Calculated properties

* gaseous SnMeI2, name: diiodo(methyl)tin: r2SCAN-D4//ωB97X-D3(BJ) (remark: not checked against measurements) vertical ionization potential 7.90 eV, IP_ad 7.33 eV, EA (adiabatic) 3.10 eV
* gaseous TaCl4, name: tantalum tetrachloride: ωB97M-V//ωB97X-D3(BJ) (remark: not checked against measurements) vertical ionization potential 7.76 eV, IP_ad 7.26 eV, EA_vert 1.60 eV
* gaseous SiCl2I2, name: dichlorodiiodosilane: PBE0-D3(BJ)//ωB97X-D3(BJ) vertical ionization potential 9.46 eV, IP_ad 9.29 eV
* gaseous HfOBr, name: bromooxohafnium: ωB97M-V//ωB97X-D3(BJ) (remark: not checked against measurements) vertical ionization potential 7.69 eV, IP_ad 7.57 eV, EA_vert 1.96 eV, EA (adiabatic) 2.03 eV, E(neutral) − E(anion) at the anion's equilibrium geometry 2.13 eV
* gaseous AlMe(tBu), name: (tert-butyl)(methyl)aluminium: r2SCAN-D4//ωB97X-D3(BJ) (remark: not checked against measurements) vertical ionization potential 6.78 eV, EA_vert 0.58 eV, EA (adiabatic) 0.88 eV, E(neutral) − E(anion) at the anion's equilibrium geometry 1.10 eV
* gaseous AgCl(CO), name: carbonylchlorosilver: PBE0-D3(BJ)//ωB97X-D3(BJ) (remark: not checked against measurements) vertical ionization potential 9.92 eV, IP_ad 9.84 eV, EA_vert 0.63 eV, EA (adiabatic) 1.01 eV, E(neutral) − E(anion) at the anion's equilibrium geometry 1.64 eV
* gaseous ZrCl4(NMe3), name: tetrachloro(trimethylamine)zirconium: B2GP-PLYP-D3(BJ)//ωB97X-D3(BJ) (remark: not checked against measurements) vertical ionization potential 10.57 eV, adiabatic ionisation energy (cation relaxes to weakly associated fragments) 8.54 eV, EA_vert 0.67 eV, EA (adiabatic) 1.10 eV, E(neutral) − E(anion) at the anion's equilibrium geometry 1.42 eV
* gaseous ZnH, name: zinc monohydride: r2SCAN-D4//ωB97X-D3(BJ) (remark: not checked against measurements) vertical ionization potential 8.15 eV, IP_ad 8.11 eV, EA_vert 0.64 eV, EA (adiabatic) 0.74 eV, E(neutral) − E(anion) at the anion's equilibrium geometry 0.83 eV
* gaseous W(O)Me, name: methyloxotungsten: r2SCAN-D4//ωB97X-D3(BJ) (remark: not checked against measurements) vertical ionization potential 7.98 eV, IP_ad 7.48 eV, EA_vert 1.10 eV, EA (adiabatic) 1.12 eV, E(neutral) − E(anion) at the anion's equilibrium geometry 1.14 eV
* gaseous CH2FCN, name: fluoroacetonitrile: B2GP-PLYP-D3(BJ)//ωB97X-D3(BJ) vertical ionization potential 13.03 eV, IP_ad 12.60 eV
* gaseous RhCp(CO)(SMe2), name: carbonyl(cyclopentadienyl)(dimethyl sulfide)rhodium: B2GP-PLYP-D3(BJ)//ωB97X-D3(BJ) (remark: not checked against measurements) vertical ionization potential 6.72 eV, IP_ad 6.52 eV, EA (adiabatic) 0.03 eV, E(neutral) − E(anion) at the anion's equilibrium geometry 0.94 eV
* gaseous SiCl2(OMe2), name: dichloro(dimethyl ether)silicon: PBE0-D3(BJ)//ωB97X-D3(BJ) (remark: not checked against measurements) vertical ionization potential 8.45 eV, IP_ad 7.54 eV, adiabatic electron affinity (anion is a weakly bound complex of fragments) 0.90 eV, negative-ion vertical detachment energy (ion made up of loosely held fragments) 1.73 eV
* gaseous TiCpCl2, name: dichloro(cyclopentadienyl)titanium: B2GP-PLYP-D3(BJ)//ωB97X-D3(BJ) (remark: not checked against measurements) vertical ionization potential 7.56 eV, IP_ad 7.49 eV, EA_vert 0.98 eV, EA (adiabatic) 1.33 eV, E(neutral) − E(anion) at the anion's equilibrium geometry 1.61 eV
* gaseous SiCl3(NH2), name: aminotrichlorosilane: CCSD(T)//ωB97X-D3(BJ) (remark: not checked against measurements) vertical ionization potential 10.80 eV, IP_ad 10.08 eV, EA (adiabatic) 0.27 eV, E(neutral) − E(anion) at the anion's equilibrium geometry 2.56 eV
* gaseous GaMe2(SiMe3), name: dimethyl(trimethylsilyl)gallium: r2SCAN-D4//ωB97X-D3(BJ) (remark: not checked against measurements) vertical ionization potential 7.95 eV, IP_ad 7.20 eV, EA (adiabatic) 0.31 eV, E(neutral) − E(anion) at the anion's equilibrium geometry 0.96 eV
* gaseous Li(O2CH), name: (formato)lithium: PBE0-D3(BJ)//ωB97X-D3(BJ) (remark: not checked against measurements) vertical ionization potential 10.41 eV, adiabatic ionisation energy to the rearranged cation 9.21 eV